formula, system, functional, remark, result
atomic P adlayer on the Ni/Si-terminated NiSi(010) surface (b < a < c), slab cell with a surface area of 1.16 nm², RPBE//rev-vdW-DF2, not checked against measurements; at best metastable in rev-vdW-DF2, "average formation energy per adsorbed species at 15.6 per square nanometre, relative to PH3 and H2 in the gas phase -0.13 eV"
N overlayer of adatoms on Si-terminated CoSi2(111), slab cell with a surface area of 1.12 nm², optB88-vdW//rev-vdW-DF2, "not checked against measurements; the surface itself rearranges; lies above a mixture of thinner and denser layers in rev-vdW-DF2; may be far too high, as forms that rebuild the surface were set aside", "average formation energy per adsorbed species at 8.1 per square nanometre, relative to N2 in the gas phase -0.06 eV; average formation energy per adsorbed species at 9.9 per square nanometre, relative to N2 in the gas phase -0.32 eV"
CH3C-covered Ru/Si-terminated RuSi(110) in the CsCl structure, slab cell with a surface area of 0.97 nm², RPBE//rev-vdW-DF2, not checked against measurements, "average formation energy per adsorbed species at 9.3 per square nanometre, relative to CH4 and H2 in the gas phase 3.22 eV; average formation energy per adsorbed species at 10.3 per square nanometre, relative to CH4 and H2 in the gas phase 3.39 eV"
adsorbed layer of SiH on Si-terminated C54-TiSi2(111), slab cell with a surface area of 1.36 nm², rev-vdW-DF2, not checked against measurements; the surface itself rearranges, "average formation energy per adsorbed species at 6.6 per square nanometre, relative to SiH4 and H2 in the gas phase -0.41 eV; average formation energy per adsorbed species at 8.8 per square nanometre, relative to SiH4 and H2 in the gas phase -0.40 eV; average formation energy per adsorbed species at 11.0 per square nanometre, relative to SiH4 and H2 in the gas phase -0.31 eV; average formation energy per adsorbed species at 13.2 per square nanometre, relative to SiH4 and H2 in the gas phase -0.18 eV"
BH/Rh(111), slab cell with a surface area of 1.01 nm², r2SCAN+rVV10//rev-vdW-DF2, the slab's lower magnetic state isn't used, "average formation energy per adsorbed species at 1.0 per square nanometre, relative to BH3 and H2 in the gas phase -2.10 eV; average formation energy per adsorbed species at 4.0 per square nanometre, relative to BH3 and H2 in the gas phase -2.10 eV; average formation energy per adsorbed species at 6.0 per square nanometre, relative to BH3 and H2 in the gas phase -2.10 eV; average formation energy per adsorbed species at 7.9 per square nanometre, relative to BH3 and H2 in the gas phase -2.09 eV; average formation energy per adsorbed species at 9.9 per square nanometre, relative to BH3 and H2 in the gas phase -2.09 eV; average formation energy per adsorbed species at 11.9 per square nanometre, relative to BH3 and H2 in the gas phase -2.08 eV"
CH on IrAl(110) with mixed Al/Ir termination, slab cell with a surface area of 1.02 nm², RPBE//rev-vdW-DF2, not checked against measurements; the surface itself rearranges, "average formation energy per adsorbed species at 7.8 per square nanometre, relative to CH4 and H2 in the gas phase 2.17 eV; average formation energy per adsorbed species at 9.8 per square nanometre, relative to CH4 and H2 in the gas phase 2.33 eV; average formation energy per adsorbed species at 10.8 per square nanometre, relative to CH4 and H2 in the gas phase 2.42 eV"
N adatom overlayer on Hf/N-terminated HfN(100), slab cell with a surface area of 1.03 nm², optB88-vdW//rev-vdW-DF2, not checked against measurements; the program warned about an electronic state, "average formation energy per adsorbed species at 1.0 per square nanometre, relative to N2 in the gas phase 0.19 eV"
adlayer of WCp on W(110), slab cell with a surface area of 1.78 nm², r2SCAN+rVV10//rev-vdW-DF2, not checked against measurements; at best metastable in rev-vdW-DF2, "E_f per adsorbate at 4.5 nm⁻² (average, referenced to W(s), CH4(g) and H2(g)) 5.61 eV"